First-principles data

Formula, Case, Method, Remark, Result
an O vacancy with added 2 F near the interface of amorphous La2O3 on amorphous SiO2, 1.8 Å into the amorphous La2O3 from interface 1, r²SCAN, one site in one model; includes a wider rearrangement of the stack; involves a charge at which the stack's own anions bond to each other; the same calculation in HSE06 missed its lab check, (+2/0) charge transition level above the VBM of amorphous La2O3 0.82 eV
oxygen vacancy (V_O) close to the interface between amorphous La2O3 and amorphous HfO2, "5.7 Å into the amorphous La2O3 from interface 1, at a site bonded to 4 La", r²SCAN, one site in one model; a metastable level in HSE06; the glass itself may hold the carrier; a lower electronic state wasn't relaxed; a nearby site is lower; a lower state of another sort isn't counted; not converged with the cell's size; the same calculation in HSE06 missed its lab check, (+1/0) charge transition level above the VBM of amorphous La2O3 3.39 eV